1. monoclinic Nb3W3C5 in #8: PET-OMAD-S (machine-learned potential) E_f -0.31 eV per atom